LDA predicts that Se_Bi^0 (site 2 of 2) in Bi2Sb2SeTe5 (space group Cm) (30-atom cell, from the pure elements) (remark: doubtful: it includes the strain energy of another functional's geometry) has a defect formation energy of 1.47 eV.

r2SCAN+rVV10 predicts that Zr_Hf^0 in Hf2ZrSe6 (space group C2/m) (27-atom cell, from the pure elements) (remark: doubtful: it includes the strain energy of another functional's geometry) has a defect formation energy of -0.05 eV.

PBEsol predicts that Va_Ti^0 in Ti2HfCN2 (space group P-3m1) (24-atom cell, from the pure elements) has a defect formation energy of 5.38 eV.

PBE gives Va_Sc^0 in ScGaAl2O6 (space group R3) (40-atom cell, from the pure elements) a defect formation energy of 12.41 eV.

MACE-MPA-0 (machine-learned potential) predicts that a neutral W-on-Mo antisite in NbWMo2Se8 (space group P-6m2) (36-atom cell, from the pure elements) (remark: doubtful: it includes the strain energy of another functional's geometry) has a defect formation energy of 0.37 eV.

PET-OMat-S+D3(BJ) (machine-learned potential) gives Ga_P^0 (next to 3 Al and 1 Ga) in ordered Ga0.5Al0.5P (space group R3m) (28-atom cell, from the pure elements) a defect formation energy of 3.39 eV.

PBEsol gives Va_S^0 in PbS2 (space group I4/mcm) (24-atom cell, S-rich) a defect formation energy of 0.60 eV.

PBEsol predicts that Va_Si^0 (site 1 of 2) in ordered Ge0.25Si0.75O2 (space group Cmmm) (24-atom cell, from the pure elements) (remark: doubtful: it includes the strain energy of another functional's geometry) has a defect formation energy of 13.80 eV.

PET-MAD-S 1.6 (machine-learned potential) gives a neutral B interstitial in ZrTiSi4 (space group F222) (36-atom cell, from the pure elements) a defect formation energy of -0.20 eV.

AM05 predicts that Va_Ta^0 in M'-type YTaO4 (24-atom cell, from the pure elements) (remark: doubtful: it includes the strain energy of another functional's geometry) has a defect formation energy of 17.90 eV.

rev-vdW-DF2 predicts that a neutral Ru vacancy in RuCuAl4 (space group R-3m) (24-atom cell, from the pure elements) (remark: doubtful: it includes the strain energy of another functional's geometry) has a defect formation energy of 1.45 eV.

r²SCAN gives S_i^0 in FeCr2S4 (space group Fd-3m) (28-atom cell, from the pure elements) (remark: doubtful: it includes the strain energy of another functional's geometry) a defect formation energy of 5.08 eV.

r²SCAN predicts that Mg_Zr^0 in Mg2Zr3O8 (space group P6_3mc) (26-atom cell, from the pure elements) (remark: doubtful) has a defect formation energy of 7.02 eV.

MACE-MPA-0 (machine-learned potential) gives a neutral Pd-on-Pb antisite in Y2Pd2Pb (space group P4/mbm) (30-atom cell, from the pure elements) a defect formation energy of 0.12 eV.

PBEsol gives Va_Ag^0 in B1 AgBr (32-atom cell, Ag-rich) a defect formation energy of 0.06 eV.

SevenNet-l3i5 (machine-learned potential) gives a neutral Ge vacancy (14-fold site) in TiNbGe4 (space group F222) (36-atom cell, from the pure elements) a defect formation energy of 0.97 eV.